DFT results

Within LDA, Sc3AsTe (P21/m) (remark: doubtful: it includes the strain energy of another functional's geometry) is found to have a formation energy of -1.12 eV/atom.